DFT results

amorphous phase of AlN, reaction Al-N + H2O → Al-OH + H-N of one molecule with one Al-N bond, one scissile bond of 2.04 Å picked for a low-energy TS, attacked Al centre bearing 4 N, departing N bearing 4 Al at 87°, 114° and 116° to the scissile bond by r2SCAN on r2SCAN+rVV10 geometries (remark: not checked against measurements; a learned potential made the glass; the search is unsure in glasses with a metal) => energy of the molecule beside the bond before it reacts (relative to the free gas and the empty glass) 0.30 eV
gaseous SnEt2Cl2, name: dichlorodiethyltin by binary-encounter-Bethe (BEB) theory on Hartree-Fock orbitals with an ωB97M-V threshold (remark: not checked against measurements) => total electron-impact ionization cross section at 10 eV 0.0202 Å², total electron-impact ionization cross section at 12 eV 0.362 Å², total electron-impact ionization cross section at 15 eV 2.38 Å², total electron-impact ionization cross section at 20 eV 7.23 Å², total electron-impact ionization cross section at 30 eV 14.0 Å², total electron-impact ionization cross section at 50 eV 19.5 Å²